With DFT (r2SCAN), we obtain for Cu6AlGe [P-6m2] a density ρ of 8.164 g/cm³, a ⟨dNN⟩ of 2.567 Å, a lattice parameter along the a axis of 5.202 Å, a length of lattice vector c of 4.174 Å and a mean distance between the aluminum site and the 12 closest atoms of 2.588 Å. With DFT (r2SCAN), we obtain for InGa3N4 [P-43m] (-1% uniaxial strain along [110]) a density ρ of 6.383 g/cm³, a ⟨dNN⟩ of 1.984 Å, a minimum first-shell distance around Ga of 1.964 Å, a longest Ga bond length in the first coordination shell of 1.969 Å and a mean strain normal to the load axis of 0.266 %. With DFT (r2SCAN), we obtain for Y6InBiO2 [Fm-3m] (-0.5% uniaxial strain along [110]) a density ρ of 6.743 g/cm³, a ⟨dNN⟩ of 2.586 Å, a minimum first-shell distance around In of 3.368 Å, a longest In bond length in the first coordination shell of 3.388 Å and a mean strain normal to the load axis of 0.174 %. Calculations on Au2AgNiIn2 [C2] with DFT-PBEsol yield a density ρ of 12.28 g/cm³, a ⟨dNN⟩ of 2.642 Å, a lattice parameter along the a axis of 8.936 Å, a unit-cell edge length b of 5.289 Å, a length of lattice vector c of 5.286 Å and a β angle of the conventional unit cell of 121.2 degrees.